Calculated properties

TaAuAg in P4/nmm | r²SCAN | (ρλ)_c: 29.27 10⁻¹⁶ Ω m²
brownmillerite Sr2In2O5 in Ima2, +0.8% uniaxial strain along [100] | DSH | theoretical energy gap: 3.57 eV
TaW6 in R-3m | vdW-DF2 | V/N: 17.3 Å3/atom
Zr6ScGa2P3 in C2/m | PBEsol | theoretical energy gap: 0.00 eV
Ga4AlP2Bi3 in Cm | PET-MAD-S 1.6 (machine-learned potential) | Debye temperature ΘD from the average sound velocity: 253.2 K
Si4C3Ge in P-43m | TASK | theoretical energy gap: 0.00 eV
ordered In0.25Al0.75Sb0.25As0.75 in P3m1, biaxially strained by -1.5% in the (10-10) plane | HSE06 | theoretical energy gap: 1.11 eV
Ba3SnS4 in Pmm2, at 2 GPa | r²SCAN (remark: doubtful) | static εr: 18.2
RbF2 in I4/mmm | LDA | DOS within ~0.2 eV of EF: 1.369 states/eV per atom | mean Fermi velocity ⟨vF⟩: 1.262 10⁵ m/s
GaNbF6 in Fm-3m | r²SCAN (remark: without LO-TO splitting) | highest-frequency Γ mode without LO–TO splitting: 668 1/cm
Mg3Sn2Te5 in C2/m | PBEsol | V/N: 28.1 Å3/atom
GaAl4N2As3 in R3m | SCAN+rVV10 | theoretical energy gap: 0.00 eV
chalcopyrite CdSnAs2 in I-42d, -1.5% biaxial strain in the (100) plane | PET-OMat-S (machine-learned potential) | E_strain: 2.332 meV atom⁻¹ | average in-plane stress (tensile positive): -0.915 GPa
ordered Ga0.6Al0.4As0.2Sb0.8 in Imm2, ε_[010] = +0.75%, uniaxial | HSE06 | lowest zone-centre optic mode frequency (negative when imaginary): 49.52 1/cm
Sr2PdCu in R3m | r²SCAN (remark: without LO-TO splitting) | highest-frequency Γ mode without LO–TO splitting: 192 1/cm
NaN3 in C2/m | PBEsol | lowest zone-centre optic mode frequency (negative when imaginary): 120.3 1/cm